{"compound": "AsCa2SiZn2", "space_group": "P-6m2", "method": "r²SCAN", "elastic tensor component C33 [GPa]": 69.67, "elastic tensor component C44 [GPa]": 27.63, "Drude ħω_p (rms average over x, y and z) [eV]": 3.199, "in-plane Drude plasma frequency [eV]": 3.631, "ħω_p,c [eV]": 2.078, "ρ_0λ averaged over transport directions [10⁻¹⁶ Ω m²]": 20.26}
{"compound": "Ni3ZnAl2", "space_group": "P4/mmm", "method": "HISS", "elastic tensor component C33 [GPa]": 238.4, "elastic tensor component C44 [GPa]": 123.5, "VRH Poisson's ratio": 0.298}
{"compound": "Nb2VAu2", "space_group": "I4/mmm", "method": "GGA-PBEsol", "elastic tensor component C33 [GPa]": 259.6, "elastic tensor component C44 [GPa]": 38.17, "Drude ħω_p (rms average over x, y and z) [eV]": 4.182, "in-plane Drude plasma frequency [eV]": 4.484, "ħω_p,c [eV]": 3.501, "ρ_0λ averaged over transport directions [10⁻¹⁶ Ω m²]": 11.31}
{"compound": "CsF6RbTe", "space_group": "P3", "method": "GGA-PBEsol", "elastic tensor component C33 [GPa]": 27.53, "elastic tensor component C44 [GPa]": 10.92, "VRH Poisson's ratio": 0.321, "polycrystalline longitudinal sound velocity [km/s]": 2.707, "S-wave velocity of the polycrystalline material [km/s]": 1.390, "Debye temperature Θ_D from the average sound velocity [K]": 174.2}
{"compound": "LiSbSr", "space_group": "P4/nmm", "method": "LDA", "elastic tensor component C33 [GPa]": 53.27, "elastic tensor component C44 [GPa]": 27.27, "VRH Poisson's ratio": 0.217, "polycrystalline longitudinal sound velocity [km/s]": 4.058, "S-wave velocity of the polycrystalline material [km/s]": 2.439, "Debye temperature Θ_D from the average sound velocity [K]": 271.1}
{"compound": "AsCuV", "space_group": "P4/nmm", "method": "GGA-PBEsol", "elastic tensor component C33 [GPa]": 306.8, "elastic tensor component C44 [GPa]": 34.87, "highest Γ-point phonon frequency of the simulation cell [cm^-1]": 335.1, "VRH Poisson's ratio": 0.349, "polycrystalline longitudinal sound velocity [km/s]": 5.261, "S-wave velocity of the polycrystalline material [km/s]": 2.535}
{"compound": "Ir4Ni", "space_group": "R-3m", "method": "GGA-PBEsol", "elastic tensor component C33 [GPa]": 658.7, "elastic tensor component C44 [GPa]": 179.1, "VRH Poisson's ratio": 0.256, "polycrystalline longitudinal sound velocity [km/s]": 5.535, "S-wave velocity of the polycrystalline material [km/s]": 3.169, "Debye temperature Θ_D from the average sound velocity [K]": 440.9}
{"compound": "AuKS2", "space_group": "P4/mbm", "method": "GGA-PBEsol", "elastic tensor component C33 [GPa]": 115.4, "elastic tensor component C44 [GPa]": 7.68, "highest Γ-point phonon frequency of the simulation cell [cm^-1]": 328.2, "VRH Poisson's ratio": 0.294, "polycrystalline longitudinal sound velocity [km/s]": 2.942, "S-wave velocity of the polycrystalline material [km/s]": 1.588}
{"compound": "HfIr4NbZn2", "space_group": "P4/mmm", "method": "GGA-PBEsol", "elastic tensor component C33 [GPa]": 303.8, "elastic tensor component C44 [GPa]": 121.8, "VRH Poisson's ratio": 0.342, "polycrystalline longitudinal sound velocity [km/s]": 4.727, "S-wave velocity of the polycrystalline material [km/s]": 2.317, "Debye temperature Θ_D from the average sound velocity [K]": 314.5}
{"compound": "Br6RbScZn", "space_group": "P312", "method": "GGA-PBEsol", "elastic tensor component C33 [GPa]": 15.11, "elastic tensor component C44 [GPa]": 5.55, "VRH Poisson's ratio": 0.326, "polycrystalline longitudinal sound velocity [km/s]": 2.522, "S-wave velocity of the polycrystalline material [km/s]": 1.282, "Debye temperature Θ_D from the average sound velocity [K]": 132.4}
{"compound": "AsGeK", "space_group": "P3m1", "method": "GGA-PBEsol", "elastic tensor component C33 [GPa]": 48.65, "elastic tensor component C44 [GPa]": 18.73, "VRH Poisson's ratio": 0.254, "polycrystalline longitudinal sound velocity [km/s]": 3.980, "S-wave velocity of the polycrystalline material [km/s]": 2.286, "Debye temperature Θ_D from the average sound velocity [K]": 253.0}
{"compound": "SnPbSi", "space_group": "P-3m1", "method": "GGA-PBEsol", "elastic tensor component C33 [GPa]": 79.38, "elastic tensor component C44 [GPa]": 16.14, "VRH Poisson's ratio": 0.356, "polycrystalline longitudinal sound velocity [km/s]": 3.068, "S-wave velocity of the polycrystalline material [km/s]": 1.451, "Debye temperature Θ_D from the average sound velocity [K]": 154.5}
{"compound": "Al8NiSc2", "space_group": "P4/mmm", "method": "GGA-PBEsol", "elastic tensor component C33 [GPa]": 203.4, "elastic tensor component C44 [GPa]": 70.18, "VRH Poisson's ratio": 0.200, "polycrystalline longitudinal sound velocity [km/s]": 7.649, "S-wave velocity of the polycrystalline material [km/s]": 4.684, "Debye temperature Θ_D from the average sound velocity [K]": 607.5}
{"compound": "CSnV2 MAX phase", "method": "GGA-PBEsol", "elastic tensor component C33 [GPa]": 275.7, "elastic tensor component C44 [GPa]": 99.82, "VRH Poisson's ratio": 0.268, "polycrystalline longitudinal sound velocity [km/s]": 5.982, "S-wave velocity of the polycrystalline material [km/s]": 3.369, "Debye temperature Θ_D from the average sound velocity [K]": 473.1}
{"compound": "Ba3La3O9Y", "space_group": "R3", "method": "GGA-PBEsol", "elastic tensor component C33 [GPa]": 172.9, "elastic tensor component C44 [GPa]": 25.92, "highest Γ-point phonon frequency of the simulation cell [cm^-1]": 606.4, "enthalpy of mixing ΔH_mix from the R3 end members Ba3Y4O9 and Ba3La4O9 [meV/atom]": 15.53, "VRH Poisson's ratio": 0.348, "polycrystalline longitudinal sound velocity [km/s]": 4.930}
{"compound": "GaPt2Y3", "space_group": "P4/mmm", "method": "HSE12s", "elastic tensor component C33 [GPa]": 154.3, "elastic tensor component C44 [GPa]": 40.90, "VRH Poisson's ratio": 0.312, "polycrystalline longitudinal sound velocity [km/s]": 4.003, "S-wave velocity of the polycrystalline material [km/s]": 2.091, "Debye temperature Θ_D from the average sound velocity [K]": 248.8}